Computed values

freestanding rutile-type GeO₂ (P42/mnm) nanosheet with (110) faces and a thickness of 2 cation layers, adsorbate-free; r2SCAN+rVV10 (remark: not checked against measurements); surface stress along the cell's 2.88 Å edge (positive if tensile) 4.89 N/m; surface stress perpendicular to the cell's 2.88 Å edge (positive if tensile) -0.38 N/m; magnitude of the shear surface stress along the cell's 2.88 Å edge 0.00 N/m